| Compound | Symmetry | Theory | Compression modulus [GPa] |
|---|---|---|---|
| tetragonal YSc$_{2}$InC | P4/mmm, tetragonal | PBEsol | 97 |